Simulation summary

Within HSE06 on r2SCAN geometries, a Zn atom (bonded to 4 O and 1 H; to 4 O without the defect; 2.04 Å from the defect) at an O vacancy holding two H (charge 0; as two H on metals; the missing O was bonded to 1 Ga and 3 Zn; nearest metals Zn at 1.6 Å, Ga at 2.0 Å, Zn at 2.2 Å, Zn at 2.3 Å and Ga at 3.3 Å) in amorphous Ga-Zn oxide (Ga:Zn = 1:5) (remark: such values missed their lab check; a learned potential made the glass) is found to have a C_Q (e²qQ/h) of ⁶⁷Zn of 23.6 MHz.
Within r2SCAN, a Zn atom (bonded to 5 O; 3.84 Å from the defect) at an O vacancy (charge 0; the missing O was bonded to 2 In and 2 Zn; nearest metals Zn at 1.7 Å, In at 2.1 Å, In at 2.1 Å, Zn at 2.7 Å and Zn at 3.3 Å) in amorphous In-Zn oxide (In:Zn = 1:2) (remark: such values missed their lab check; a learned potential made the glass; it may ionize in a larger cell) is found to have a C_Q (e²qQ/h) of ⁶⁷Zn of 25.4 MHz and an asymmetry ηQ of the quadrupole coupling tensor of 0.46.
A Zn atom (bonded to 4 O; 3.65 Å from the defect) at interstitial H (charge +1; as a hydroxyl; nearest metals Zn at 2.3 Å, Zn at 2.4 Å, In at 2.5 Å, In at 2.7 Å and Zn at 2.9 Å) in a-InZnO (In:Zn = 1:5) was studied in HSE06 on r2SCAN geometries (remark: such values missed their lab check; a learned potential made the glass), where its C_Q (e²qQ/h) of ⁶⁷Zn equals 13.3 MHz.